DFT results

Within PBE-D3(BJ), AlPO₄ (framework type CAN) at T = 324 K and p = 1 bar is found to have an energy above the quartz form of 10.4 kJ/mol per T.
Within PBE-D3(BJ), SiO₂ with the CHA topology at 270 K and 2 bar is found to have an energy above the quartz form of 14.2 kJ/mol per T.